Q: What does DFT-LDA give for Br substituting for O (4-fold site) in orthorhombic LaTiO3 (Pnma) (1 in 24) (remark: doubtful: it includes the strain energy of another functional's geometry)?
A: The energy of substitution is 6.84 eV.

Q: What does r2SCAN+rVV10 give for a neutral copper-on-nickel antisite defect (Cu_Ni) in Ba1 Cu2 Ni1 (#160) (32-atom simulation cell)?
A: The mean density of states in a window of roughly ±0.4 eV centred on E_F is 0.548 states/eV per atom.

Task: estimate the HSEsol result for the (010) surface of La3Rh2In3 (C2/m) (4.8 Å film).
Answer: workfunction 3.17 eV

Q: What does DFT (PBEsol) give for nitrogen substituting for silicon (N_Si) (site 3 of 3) in Fe4 Si3 Ti1 (#123) (on 1 of 12 sublattice sites)?
A: The energy of substitution is 3.27 eV.

Task: estimate the DFT (PBEsol) result for C2 N2 S1 Sc8 Se3 (#12).
Answer: formation energy -1.60 eV atom⁻¹

Q: What does r2SCAN meta-GGA give for a neutral copper-on-tantalum antisite defect (Cu_Ta) in Cu2 Ta1 Zn3 (#123) (24-atom simulation cell)?
A: The mean density of states in a window of roughly ±0.4 eV centred on E_F is 0.347 states/eV per atom.

Task: estimate the r2SCAN+rVV10+SOC result for Ga6 Pd1 Ru5 (001) (#71) (slab thickness = 19.1 Å) (remark: doubtful: it includes the strain energy of another functional's geometry).
Answer: surface energy per unit area 2.22 J/m2

Q: What does r2SCAN meta-GGA give for As1 P1 Sc2 (#166)?
A: The lattice parameter along the a axis is 3.813 Å, the unit cell dimension c is 18.71 Å, the mass per unit volume is 4.139 g/cc, the average distance from each atom to its closest neighbor is 2.685 Å and the shortest interatomic distance d_min is 2.671 Å.

Q: What does MACE-MPA-0 (machine-learned potential) give for As2 K1 Na1 Pd1 (#63)?
A: The average volume per atom is 25.2 Å³/atom.

Q: What does DFT (PBEsol) give for La1 O6 Pb1 Sb1 (#149)?
A: The CBM effective mass is 0.49 m₀.

Q: What does HSE03 give for a neutral carbon monovacancy (V_C) in C1 N3 Nb3 Zr1 (#156) (32-atom simulation cell)?
A: The mean density of states in a window of roughly ±0.4 eV centred on E_F is 0.313 states/eV per atom.

Task: estimate the SCAN result for cadmium substituting for aluminum (Cd_Al) (site 2 of 4) in kyanite (Al2SiO5) (on 1 of 8 sublattice sites) (remark: doubtful: it includes the strain energy of another functional's geometry).
Answer: energy of substitution 8.25 eV

Q: What does HSE06 hybrid DFT give for a neutral O vacancy (next to 2 Ge and 1 Pd) in a sheet of Pd2GeO6 (27-atom cell)?
A: The calculated largest gap near E_F is 1.902 eV and the calculated highest occupied to lowest unoccupied eigenvalue gap is 1.902 eV.

Q: What does HSE06 hybrid DFT give for Pd4 Ti1 (110) (#87) (slab thickness = 8.7 Å)?
A: The mean density of states in a window of roughly ±0.2 eV centred on E_F is 0.498 states/eV per atom.

Q: What does AM05 give for Cu2HgSnSe3S (Cm) (remark: doubtful: it includes the strain energy of another functional's geometry)?
A: The formation energy referenced to the I-42m phases of Cu2HgSnSe4 and Cu2HgSnS4 is 1.834 meV per atom.

Task: estimate the r2SCAN meta-GGA result for Co1 Hf4 Zr1 (#123).
Answer: average volume per atom 20.1 Å³/atom

Task: estimate the DFT (PBEsol) result for a neutral Mn-on-Mg antisite in Mg3MnN3 (P3) (42-atom cell, from the pure elements).
Answer: E_f 1.19 eV

Q: What does TM give for Ca1 P1 Pt1 (110) (#26) (slab thickness = 11.5 Å) (remark: doubtful: it includes the strain energy of another functional's geometry)?
A: The surface energy per unit area is 1.49 J/m2.

Task: estimate the r2SCAN meta-GGA result for a neutral scandium-on-aluminum antisite defect (Sc_Al) in Al2 Ru1 Sc3 (#123) (24-atom simulation cell).
Answer: mean density of states in a window of roughly ±0.4 eV centred on E_F 0.521 states/eV per atom

Q: What does r2SCAN+rVV10 give for Mo substituting for Zr in Hf2ZrS2Se4 (P3m1) (1 in 4) (remark: doubtful)?
A: The energy of substitution is 4.18 eV.

Q: What does DFT-LDA give for Al2 As2 In2 P1 Sb1 (#35)?
A: The formation energy is -0.27 eV atom⁻¹.

Q: What does TM give for a neutral selenium-on-tellurium antisite defect (Se_Te) in Pt3 S2 Se2 Te2 (#12) (27-atom cell, μ_i = μ_i(pure element)) (remark: doubtful: it includes the strain energy of another functional's geometry)?
A: The E_f is -0.07 eV.

Q: What does r2SCAN meta-GGA give for Ba3 Nb1 O9 Sr1 Ta1 (#156)?
A: The average volume per atom is 15.6 Å³/atom.

Q: What does rSCAN give for H6 Li1 Mn1 Rb1 Tl1 (#156)?
A: The total magnetic moment per atom is 0.20 μB per atom.